DFT results

crystal, space group, theory, E_form [eV/atom]
B4 Fe3 Ni1, No. 44, PBEsol, -0.42